Calculated properties

## Ta2Nb5 (space group I4/mmm)
N12 results
density of states within about 0.2 eV of the Fermi level: 1.531 states/eV per atom

## Sr2LaInTe4 (space group P2/m), I substituting for Te (next to 2 In, 1 La and 3 Sr), on 1 of 16 sublattice sites
HSE06 results
remark: doubtful
net spin moment of the cell: 0.000 μB
largest spin moment on one atom: 0.000 μB

## OsO2Cl2 (space group I4/mmm), two-dimensional crystal, 1-layer-thick film
HSE06+D3(BJ) results
remark: doubtful
density of states within about 0.2 eV of the Fermi level: 0.351 states/eV per atom
spin polarisation near the Fermi level: -30.10 %
largest spin moment on one atom: 0.472 μB

## LaAg3In2 (space group P63/mmc)
vdW-DF3-opt1 results
calculated band gap: 0.00 eV

## Ga6Al2N5As3 (space group P1), neutral N vacancy (site 1 of 5), 32-atom simulation cell
r²SCAN+SOC results
density of states within about 0.4 eV of the Fermi level: 0.106 states/eV per atom

## (0 1 0) AcBr2I surface (space group Cmcm), 12.2 Å thick film
HISS results
calculated smallest direct gap: 4.357 eV

## NbW4S8Se2 (space group Cm), two-dimensional crystal, 2 monolayers
LDA results
density of states within about 0.2 eV of the Fermi level: 0.261 states/eV per atom

## La2CrIr3P4 (space group P-4m2)
PBEsol+DMFT results
remark: not the ground state
largest lasting moment of a d shell in the paramagnet: 2.716 μB
largest instantaneous moment of a d shell: 3.163 μB

## Sc3Ru3Ge2Si (space group P-62m)
r²SCAN+rVV10 results
density of states within about 0.4 eV of the Fermi level: 0.274 states/eV per atom

## KCrC4H4O10 (space group C2/m)
r²SCAN+rVV10 results
largest spin moment on one atom: 2.559 μB

## SrSnS2F (space group P4/nmm), neutral S antisite on the Sn site, 40-atom simulation cell
r²SCAN results
density of states within about 0.4 eV of the Fermi level: 0.210 states/eV per atom

## AlPTe2Se2 (space group P1)
WC results
remark: doubtful: it relaxed to a cell whose proportions differ from the given one's by over 8%
volume: 28.8 Å³ per atom

## (1 0 1) V5MoMn4 surface (space group P4/mmm), 8.5 Å thick film
HSE06 results
calculated band gap: 0.00 eV

## Pt3Ag5 (space group R-3m)
r²SCAN results
lattice constant a: 5.653 Å
lattice constant c: 14.12 Å

## Pd13Pt2Au18 (space group C2), far pair
EAM (force field) results
interaction energy of the pair (negative for attraction): 0.015 eV

## TiSi3TaC5 (space group P3m1), neutral Ti vacancy, 40-atom simulation cell
r²SCAN results
mean outward shift of the defect site's first shell of neighbours: 0.074 Å
largest shift of a host atom: 0.126 Å